First-principles data

single-silanol-terminated (101) surface of α-cristobalite SiO2 with a hydroxyl density of 4.9 nm⁻², etch step (*CH2)2(*O)SiF + HF(g) + NH3(g) → (*CH2)2SiF2 + *OH + NH3(g) (HF breaking the Si-O back bond, with NH3 as the proton's relay; CH2 in place of two of the site's O neighbours), simulation cell of 1.63 nm²
functional: HSE06-D3(BJ)//r2SCAN+rVV10 with a ωB97M-V cluster correction
remark: r2SCAN+rVV10 missed its lab check on barriers
forward barrier from the adsorbed state: 1.57 eV
transition-state energy relative to the separated reactants: 0.17 eV
E(TS) − E(adsorbed products): 0.57 eV

otherwise unpassivated Ge(001)-(2×1), reaction SiH2Cl* → SiH2* + Cl* (decomposition of an adsorbed fragment; the group's Cl moves to a surface Ge atom that is bonded to its site, and its Si atom bonds to a surface Ge atom that is bonded to its site) at neighbouring atoms of two dimers in one row (Ge-SiH2Cl and Ge-Cl), A = 2.56 nm² per surface cell
functional: HSE06-D3(BJ)//r2SCAN+rVV10
remark: r2SCAN+rVV10 missed its lab check on barriers; the reference surface relaxed to a lower form
activation energy: 0.77 eV

Si(110), with one F on each top Si atom, etch step (*Si)(*SiF)2SiF + Cl(g) → (*Si)(*SiF)SiClF + *SiF• (Cl• breaking the Si-Si chain bond), 1.25 nm² cell
functional: HSE06-D3(BJ)//r2SCAN+rVV10
remark: this method missed its lab check on barriers; a barrierless path may exist; a lower path may exist; any barrier to the etchant's arrival is left out; other bonds change too; semilocal DFT tends to lower or remove radicals' barriers; the saddle covers only a later part of the step; the saddle may be that of another motion
activation energy relative to the start of the reaction path: 1.41 eV

β-Si3N4(0001) terminated with 6.0 NH2 and 6.0 NH groups per nm², reaction N-SiH2(NEt2)* + N2H4 → N-SiH2(NHNH2)* + HNEt2 (co-reactant's ligand exchange; following N-H* + SiH2(NEt2)2 → N-SiH2(NEt2)* + HNEt2; the grafted Si is bonded to one NH of the surface), in-plane supercell area of 1.50 nm²
functional: HSE06-D3(BJ)//r2SCAN+rVV10
remark: r2SCAN+rVV10 missed its lab check on barriers
forward barrier from the adsorbed state: 1.48 eV
transition-state energy relative to the separated reactants: 1.05 eV
E(TS) − E(adsorbed products): 1.37 eV
effective activation barrier E_eff (maximum height of any state above any preceding state, desorption included): 1.48 eV